Computed values

We ran DFT (PBEsol) on Zr3C2 in P-3m1, no. 164 (under biaxial strain of +0.75% in the (11-20) plane) and found that its lowest ω_opt(Γ) (< 0 if imaginary) is 122.0 1/cm. When BaCoNiP2 in I-4m2, no. 119 is calculated with SevenNet-0 (machine-learned potential), the lowest ω_opt(Γ) (< 0 if imaginary) is 78.82 1/cm. We ran DFT (PBEsol) on InAl4P4Sb in R3m, no. 160 ([11-20] axis strained by +3%, remaining dimensions unchanged) and found that its lowest ω_opt(Γ) (< 0 if imaginary) is 40.32 1/cm. When famatinite Cu3SbS4 is calculated with r2SCAN meta-GGA, the lowest ω_opt(Γ) (< 0 if imaginary) is 73.20 1/cm.